Simulation summary

crystal	symmetry	case	theory	remark	result
ordered Ba$_{0.25}$Sr$_{0.75}$S	Cmmm	substitutional chlorine impurity at the sulfur site (next to 2 Ba and 4 Sr), 1/16 substitution	DFT-r2SCAN	-	lattice constant a 8.680 Å; lattice constant b 12.28 Å; lattice constant c 4.332 Å; mean distance from the doped site to its 6 nearest neighbours 3.164 Å; change in volume per atom -0.410 %
YZr$_{3}$N$_{4}$	Cmmm	neutral zirconium vacancy (site 1 of 2), 32-atom supercell	HISS	-	density of states within about 0.4 eV of the Fermi level 0.187 states/eV per atom
LaPdHg	P$\bar{6}$2m	-	r2SCAN+D3(BJ)-ATM	-	formation energy -0.79 eV/atom
FeNi$_{2}$	I4$_{1}$/amd	-	EAM (force field)	-	lowest optical phonon at the zone centre (negative if imaginary) 142.1 cm⁻¹
Mg2IrAl3	P63/mmc	-	DFT-r2SCAN	-	density of states within about 0.4 eV of the Fermi level 0.373 states/eV per atom
MoCo$_{2}$Ni	Fmmm	-	DFT-r2SCAN	-	density 9.958 g/cm³; mean distance to the nearest neighbour 2.511 Å; mean distance from Mo to its 12 nearest neighbours 2.524 Å
antiperovskite Sr$_{3}$NSb	-	-	PET-MAD-S 1.6 (machine-learned potential)	-	bulk modulus 51 GPa
LaIrSbO	P4/nmm	-	DFT-PBEsol	-	formation energy -1.75 eV/atom
CaLaO$_{4}$	Cm	-	DFT-PBEsol	-	lattice constant a 6.804 Å; lattice constant b 3.990 Å; lattice constant c 6.492 Å; density 4.615 g/cm³; mean distance to the nearest neighbour 2.000 Å; β of the conventional cell 97.22 °
UIr$_{2}$Ge$_{2}$	I4/mmm	-	DFT-PBEsol	not the ground state	density of states within about 0.4 eV of the Fermi level 1.545 states/eV per atom; spin polarisation near the Fermi level 65.34 %; largest spin moment on one atom 1.959 μB
Mg$_{3}$Y$_{3}$Pt$_{2}$Al	P$\bar{6}$2m	-	DFT-PBEsol	-	elastic constant C33 99.34 GPa; elastic constant C44 49.67 GPa; Poisson's ratio (Hill average) 0.333; longitudinal speed of sound in a polycrystal 4.277 km/s; transverse speed of sound in a polycrystal 2.140 km/s; elastic Debye temperature 257.2 K
Sr$_{2}$SnSbP	Cm	-	DFT (LDA)	doubtful: it includes the strain energy of another functional's geometry	formation energy -0.84 eV/atom
Pt$_{5}$Cu$_{4}$ (100)	I4/mmm	4.0-Å-thick slab	MACE-MPA-0 (machine-learned potential)	-	surface energy 1.63 J/m2
In2PAs	Cc	neutral As-on-P antisite (site 2 of 2), 32-atom cell	DFT-r2SCAN	-	mean outward shift of the defect site's first shell of neighbours 0.058 Å; largest shift of a host atom 0.063 Å
Ca$_{2}$ZrPd$_{9}$	P4/mmm	-	DFT-HSE06	-	density of states within about 0.4 eV of the Fermi level 0.315 states/eV per atom
KMgSbCl6	P312	(11-20) surface, 10.0 Å film	DFT-PBEsol	-	electron affinity 3.79 eV